DFT results

Formula & Space group & Case & Method & Energy relative to the P-6m2 order with 33% unlike pairs [meV/atom] \\
\hline
In2SeS & P3m1 & P3m1 order with 33% unlike pairs & PET-OMat-S+D3(BJ) (machine-learned potential) & 0.136 \\